Calculated properties

formula & symmetry & measured & method & result \\
\hline
NaCaPt2P2 & P-6m2 & - & DFT (PBEsol) & ρ_calc 7.26 g/cm³; Fermi-level density of states 0.55 per eV per atom \\
BaBeGeO4 & P3 & - & r2SCAN meta-GGA & ρ_calc 4.60 g/cm³; cohesive energy Ec 5.57 eV/atom \\
AlC2Ta3 MAX phase & - & density = 12.2 g/cm³ (theoretical density from lattice parameters) & r2SCAN meta-GGA & ρ_calc 12.45 g/cm³; energy above the convex hull of competing phases -15 meV atom⁻¹; cohesive energy Ec 7.77 eV/atom; Fermi-level density of states 0.07 per eV per atom \\
WSCl4 & P-1 & density = 3.76 g/cm³ (single crystal, X-ray density, X-ray diffraction) & r²SCAN+D4 & ρ_calc 3.75 g/cm³; energy above the convex hull of competing phases -4 meV atom⁻¹ \\
Ca2Sn3Te5 & I4/mmm & - & r²SCAN+rVV10 & ρ_calc 5.57 g/cm³; energy above the convex hull of competing phases 17 meV atom⁻¹; cohesive energy Ec 3.66 eV/atom \\
marcasite-type ruthenium ditelluride & Pnnm & RuTe2 (pyrite, Pa-3): density = 9.066 g/cm³ & r²SCAN+rVV10 & ρ_calc 8.62 g/cm³; energy above the convex hull of competing phases -413 meV atom⁻¹; cohesive energy Ec 4.31 eV/atom \\
Cu2Sr & Imma & - & r2SCAN meta-GGA & ρ_calc 5.75 g/cm³; energy above the convex hull of competing phases 72 meV atom⁻¹; cohesive energy Ec 3.19 eV/atom; Fermi-level density of states 0.35 per eV per atom \\
TlSbS2 & C2/c & TlSbS2 (weissbergite, P-1): density = 6.1 g/cm³ (X-ray) & optB86b-vdW & ρ_calc 5.94 g/cm³ \\
Nb3O6Sr & P-62m & - & r2SCAN meta-GGA & ρ_calc 5.43 g/cm³; energy above the convex hull of competing phases 11 meV atom⁻¹; cohesive energy Ec 6.68 eV/atom; Fermi-level density of states 0.17 per eV per atom \\
AgTa3S6 & P-62m & - & r²SCAN+rVV10 & ρ_calc 6.92 g/cm³; energy above the convex hull of competing phases 34 meV atom⁻¹; cohesive energy Ec 5.69 eV/atom; Fermi-level density of states 0.47 per eV per atom \\
CsGeI2Br & Cm & - & r²SCAN+rVV10 & ρ_calc 4.52 g/cm³; energy above the convex hull of competing phases 4 meV atom⁻¹; cohesive energy Ec 2.88 eV/atom \\
orthorhombic Ag3Sn & - & density = 9.93 g/cm³ (Cu3Ti type (oP8)) & r2SCAN meta-GGA & ρ_calc 9.76 g/cm³; energy above the convex hull of competing phases 19 meV atom⁻¹; cohesive energy Ec 2.95 eV/atom; Fermi-level density of states 0.26 per eV per atom \\
Ca2I2Pt & R-3m & - & r2SCAN meta-GGA & ρ_calc 5.12 g/cm³; energy above the convex hull of competing phases 157 meV atom⁻¹; cohesive energy Ec 3.82 eV/atom \\
KAcSn2O6 & I-42m & - & r2SCAN meta-GGA & ρ_calc 7.34 g/cm³; cohesive energy Ec 5.15 eV/atom \\
AlLiNiSi & F-43m & - & r2SCAN meta-GGA & ρ_calc 4.28 g/cm³; cohesive energy Ec 3.99 eV/atom; Fermi-level density of states 0.185 per eV per atom \\
Zr3Nb2AlSn3 & P63/mcm & - & r2SCAN meta-GGA & ρ_calc 7.68 g/cm³; energy above the convex hull of competing phases -13 meV atom⁻¹; cohesive energy Ec 5.35 eV/atom; Fermi-level density of states 0.30 per eV per atom \\